Calculated properties

[r²SCAN] Sr2MnRhO6 (Cmc2_1): ρ = 5.82 g/cm³, energy above the lowest-energy combination of other phases = 29 meV atom⁻¹, cohesion energy = 5.14 eV/atom
[r2SCAN+rVV10] diaboleite (Pb2Cu(OH)4Cl2): ρ = 5.51 g/cm³, energy above the lowest-energy combination of other phases = 3 meV atom⁻¹, cohesion energy = 3.78 eV/atom; vs experiment: density 5.42 g/cm³ (diaboleite, single crystal, microbalance)
[r²SCAN] CePt2Si (Cmcm): ρ = 11.89 g/cm³, energy above the lowest-energy combination of other phases = -25 meV atom⁻¹, cohesion energy = 6.20 eV/atom, N(EF) = 0.73 per eV per atom
[PBE+U] Rb3NiPd2F9 (P-3m1): ρ = 4.89 g/cm³
[GGA-PBEsol] Ag5Pb2O6 (P-31m): ρ = 8.95 g/cm³, N(EF) = 0.11 per eV per atom
[r2SCAN+U] WMo2O6 (P4_2nm): ρ = 7.46 g/cm³, N(EF) = 0.006 per eV per atom
[r²SCAN] wurtzite-kesterite Cu2ZnSiS4: ρ = 4.04 g/cm³, energy above the lowest-energy combination of other phases = -17 meV atom⁻¹, cohesion energy = 3.90 eV/atom; vs experiment: Cu2ZnSiS4 (orthorhombic wurtz-stannite, Pmn21): density 3.97 g/cm³ (calculated from X-ray cell)
[r2SCAN+rVV10] Cs2CoMnF6 (I4/mmm): ρ = 5.37 g/cm³, energy above the lowest-energy combination of other phases = 16 meV atom⁻¹, cohesion energy = 4.34 eV/atom